First-principles data

Formula & Space group & Case & Theory & Remark & Result \\
\hline
Ag5Al & Pmmn & neutral Ag vacancy (site 1 of 3), 24-atom cell & r2SCAN & - & average outward breathing displacement of the defect's nearest neighbours -0.037 Å; maximum displacement of a host atom from its unrelaxed position 0.066 Å \\
hexagonal NbMnAs & P-62m & - & r2SCAN & not the ground state; doubtful & c44 90.92 GPa; polycrystalline Poisson's ratio ν (Hill average) 0.298; longitudinal sound velocity vl (polycrystalline) 5.256 km s⁻¹; aggregate shear-wave velocity VS 2.820 km s⁻¹; Debye characteristic temperature from elastic data 376.6 K \\
triclinic Se3S5 & P1 & - & rev-vdW-DF2 & - & mass density 3.216 g/cm^3; mean NN distance 2.118 Å; unit-cell edge length a 5.453 Å; b lattice parameter 6.270 Å; c-axis lattice parameter 6.273 Å; average bond length from Se to its 2 closest atoms 2.268 Å \\
GdCuGe & P63/mmc & (11-20) surface, 8.4 Å film & PBEsol & - & work function Φ 3.82 eV \\
monoclinic Fe2Zr2CSi2 & C2/m & (1 0 0) surface plane, 11.9 Å slab & r2SCAN & doubtful & work function Φ 4.05 eV \\
Hf5CN4 & I4/mmm & (110) surface, 9.0 Å film & r2SCAN & - & surface formation energy 1.66 J/m2 \\
orthorhombic PbZrF6 & Cmme & (1 1 0) surface plane, 9.3 Å slab & PBEsol & - & ionization energy 8.49 eV \\
trigonal Ti2W7 & P-3m1 & tantalum-on-tungsten substitution (next to 4 Ti and 10 W), 1/28 substitution & r2SCAN+SOC & - & electronic DOS in a window of about ±0.4 eV centered on the Fermi energy 0.719 states/eV per atom \\
orthorhombic LaCeCuO4 & Cmcm & - & MACE-MPA-0 (machine-learned potential) & - & Hill shear modulus 56.15 GPa; Young's modulus (Voigt–Reuss–Hill average) 147.9 GPa; Γ-point frequency of the computational cell's topmost phonon branch 478.4 cm⁻¹; polycrystalline Poisson's ratio ν (Hill average) 0.317; longitudinal sound velocity vl (polycrystalline) 5.516 km s⁻¹; aggregate shear-wave velocity VS 2.853 km s⁻¹ \\
tetragonal Ta4CoSi & I422 & (1 0 0) surface plane, 12.2 Å slab & PBEsol & - & surface formation energy 3.34 J/m2 \\
rhombohedral Be6NiZn & R-3m & - & PBEsol & - & electronic DOS in a window of about ±0.2 eV centered on the Fermi energy 0.194 states/eV per atom; Hill shear modulus 79.49 GPa; Young's modulus (Voigt–Reuss–Hill average) 200.5 GPa; c11 310.6 GPa; c12 76.47 GPa; c13 39.30 GPa \\
orthorhombic ordered Na2AgP0.5Sb0.5 & Amm2 & silicon-on-antimony substitution, 1/4 substitution & AM05 & doubtful: it includes the strain energy of another functional's geometry & substitutional energy 1.92 eV \\
triclinic MgAuF5 & P-1 & neutral vacancy on the fluorine sublattice (site 2 of 3), simulation box of 28 atoms & WC & - & calculated largest energy gap near the Fermi level 2.391 eV; calculated energy gap between occupied and unoccupied states 0.753 eV \\
hexagonal Hf4AlC2Te & P-6m2 & (11-20) surface plane, 5.0 Å slab & HSE06 & - & electronic DOS in a window of about ±0.2 eV centered on the Fermi energy 0.476 states/eV per atom \\
hexagonal Sb2Te & - & silver-on-antimony substitution (site 3 of 3), 16.7% Ag-doped & r2SCAN+rVV10 & - & electronic DOS in a window of about ±0.4 eV centered on the Fermi energy 0.480 states/eV per atom \\
trigonal RuTlTeO6 & P312 & neutral interstitial copper, simulation box of 27 atoms & r2SCAN & - & electronic DOS in a window of about ±0.4 eV centered on the Fermi energy 0.359 states/eV per atom; electron spin polarization in an energy window around EF -36.64 %; total spin magnetic moment of the cell 4.093 Bohr magnetons; largest single-site spin moment (m_max) 1.217 Bohr magnetons \\
hexagonal NbSe2 & P6_3/mmc & lutetium-on-niobium substitution (site 2 of 2), 1/12 substitution & vdW-DF-cx & doubtful: it includes the strain energy of another functional's geometry & substitutional energy -0.54 eV \\
monoclinic Ge2SnF8 & C2/m & sulfur-on-fluorine substitution (site 3 of 3), 1/24 substitution & r2SCAN+rVV10 & - & substitutional energy 3.79 eV \\
V3W & Fm-3m & neutral H interstitial, 32-atom cell & HSE06 & - & electronic DOS in a window of about ±0.4 eV centered on the Fermi energy 1.013 states/eV per atom \\
tetragonal TiVRu & I4mm & niobium-on-titanium substitution, 1/9 substitution & HSE06 & - & electronic DOS in a window of about ±0.4 eV centered on the Fermi energy 0.334 states/eV per atom \\
monoclinic Sr3In11 & C2/m & lead-on-indium substitution (10-fold site), 1/22 substitution & HSE06 & - & substitutional energy 0.14 eV \\
monoclinic CaTl2Br4 & C2/m & (1 0 0) surface plane, 12.2 Å slab & r2SCAN & - & ionization energy 6.50 eV \\
TaPd2 & Immm & Na substituting for Ta, 1 in 9 & PBEsol & - & substitutional energy 2.45 eV \\
rhombohedral Au5Sn & R32 & cobalt-on-tin substitution, 1/4 substitution & HSE12 & - & electron spin polarization in an energy window around EF 0.34 %; total spin magnetic moment of the cell 2.05 Bohr magnetons; largest single-site spin moment (m_max) 2.090 Bohr magnetons \\
cubic Pt3Au & Pm-3m & copper-on-gold substitution, 1/8 substitution & LDA & - & electronic DOS in a window of about ±0.4 eV centered on the Fermi energy 1.093 states/eV per atom \\
rhombohedral ordered Cd0.6Hg0.4S0.4Te0.6 & R3m & (11-20) surface plane, 8.8 Å slab & PBEsol & - & electron affinity χ 4.27 eV \\
cubic MgSc2Ir & Fm-3m & - & HSE12s & - & electronic DOS in a window of about ±0.4 eV centered on the Fermi energy 0.586 states/eV per atom \\
tetragonal ordered RuGe0.5Sn0.5 & P4/mmm & (1 1 0) surface plane, 4.4 Å slab & r2SCAN & - & work function Φ 4.64 eV \\
orthorhombic FrTl3I4 & Cmmm & zinc-on-thallium substitution (site 1 of 2), 1/12 substitution & DD-RSH-CAM & - & calculated largest energy gap near the Fermi level 1.723 eV; calculated energy gap between occupied and unoccupied states 1.718 eV; total spin magnetic moment of the cell 1 Bohr magnetons; largest single-site spin moment (m_max) 0.544 Bohr magnetons \\
tetragonal MnFe6Pt2Ni & P4mm & - & PBEsol+DMFT & - & largest local d moment surviving at long times in the paramagnet 2.494 Bohr magnetons; maximum instantaneous local moment of a d shell 2.748 Bohr magnetons \\
orthorhombic LaTaN2O & Pbcm & (0 1 0) surface plane, 8.4 Å slab & vdW-DF & - & ionization energy 5.04 eV \\
tetragonal V4Rh4Co & I4/mmm & (0 0 1) surface plane, 7.3 Å slab & optB88-vdW & - & electronic DOS in a window of about ±0.2 eV centered on the Fermi energy 1.397 states/eV per atom \\